Calculated properties

1. Mo((CH₃)₃CN)(N(CH₃)₂)* → Mo(N(CH₃)₂)* + (CH₃)₃CN* on the Mo(111) surface: harmonic transition-state theory on r²SCAN+rVV10//rev-vdW-DF2 (remark: the same calculation in rev-vdW-DF2 missed its lab check on barriers) log10 of the forward rate coefficient in s⁻¹ at 200 °C -1.3, log10 of the forward rate coefficient in s⁻¹ at 300 °C 1.2, log10 of the forward rate coefficient in s⁻¹ at 400 °C 2.9, log10 of the backward rate constant in site⁻¹ s⁻¹ at 300 °C and unit coverages 5.0